Computed values

Compound, Space group, System, Method, Remark, Result
"hydroxylated α-cristobalite SiO2(101) (single silanols, 4.9 OH/nm²)", -, "reaction O-H* + SiH2Me2 → O-SiHMe2* + H2 (first ligand exchange), simulation cell of area 1.63 nm²", transition-state theory on HSE06-D3(BJ)//r²SCAN+rVV10 with a ωB97M-V cluster correction, r2SCAN+rVV10 missed its lab check on barriers, "log10 of the rate constant of crossing the barrier in s⁻¹ (from the adsorbed state, 300 °C) -2.5; log10 of the rate constant of crossing the barrier in s⁻¹ (from the adsorbed state, 400 °C) -0.3"
ordered Hf0.5Zr0.5O2, "Pc, No. 7", "La–Ta defect pair (La_{Hf}–Ta_{Hf}), polar orthorhombic phase, Hf and Zr in alternate (001) planes, charge +1, spin 1/2, about C1 symmetry, nucleus: O with 1 O at 2.08 Å, 2 Hf at 2.21 to 2.25 Å and 2 Zr at 2.22 to 2.33 Å, 2.08 Å from the atom with the most spin", HSE06 hybrid DFT, "a lower, rearranged state exists", principal ¹⁷O hyperfine value (smallest in size) -4.12 MHz; principal ¹⁷O hyperfine value (middle in size) -4.56 MHz; principal ¹⁷O hyperfine value (largest in size) -203 MHz; core-polarization part of the isotropic ¹⁷O hyperfine coupling 56.7 MHz
single N atom on the Ru(0001) surface bearing 3.1 MeC(NMe)2 per nm², -, "1.59 nm² cell, Me-amd: N,N'-dimethylacetamidinate", rev-vdW-DF2, this method missed its lab check on clean surfaces; the clean surface's cell may differ in width, change in adsorption energy from the clean surface (positive if weaker) 0.11 eV
rutile-structured GeO2 (110) surface without adsorbates, -, "etch step COF2(g) → COF (on 1 O) + F (on 1 Ge) (COF2 breaking its C-F bond), in-plane cell area of 1.07 nm²", r²SCAN+rVV10, sensitive to the slab's thickness, "highest occupied level of the slab (before the step, relative to vacuum) -8.28 eV; lowest unoccupied level of the slab (before the step, relative to vacuum) -6.02 eV; change in the cell's outward dipole (at the transition state, from the surface before the step) 0.06 e Å"
C on N's site with added H near the interface of Al2O3 on GaN(0001), -, "interface 1 (Al2O3 on Ga-polar GaN(0001)), 1.5 Å into the GaN", HISS, one site in one model; its depth differs with its charge; not checked against measurements, binding energy (positive if bound) relative to a free H atom (charge +1 before and after) 3.81 eV; binding energy (positive if bound) relative to a free H atom (charge 0 before and after) 3.91 eV; binding energy (positive if bound) relative to a free H atom (Fermi level at mid-gap of GaN) 2.98 eV; binding energy (positive if bound) relative to a free H atom (Fermi level at the CBM of GaN) 0.95 eV
CH3CH2CH* → CH3CH2C* + H* on the Al-terminated D0₂₃ ZrAl3(110) surface, -, -, optB88-vdW//rev-vdW-DF2, not checked against measurements, reaction energy (each species adsorbed separately) 0.55 eV
Co, "P63/mmc, No. 194", "brittle cleavage along a (0001) sheet of Pt solutes occupying Co lattice sites, Γ_Pt = 4.78 nm⁻² (1 per 4 primitive 2D cells), cell charge q = 0, cleaved between atomic planes spaced by 1.98 Å", DFT (PBEsol), -, traction (at a rigid opening of 0.25 Å) 27.9 GPa; traction (at a rigid opening of 0.45 Å) 34.1 GPa; traction (at a rigid opening of 0.52 Å) 34.4 GPa; traction (at a rigid opening of 0.65 Å) 33.4 GPa; traction (at a rigid opening of 0.9 Å) 28.4 GPa; traction (at a rigid opening of 1.4 Å) 16.4 GPa
a-In–Ga–Zn–O with cation ratio In:Ga:Zn = 1:4:1, -, "19 O atoms (those within 4 Å of the defect) at an O vacancy holding two H (charge 0; as two H on metals; the missing O was bonded to 3 Ga and 1 Zn; nearest metals Ga at 1.7 Å, Ga at 2.0 Å, Ga at 2.4 Å, Zn at 2.7 Å and Ga at 3.5 Å)", r2SCAN meta-GGA, not checked against measurements; a learned potential made the glass, mean initial-state O 1s binding-energy shift (relative to the same atoms without the defect) 0.01 eV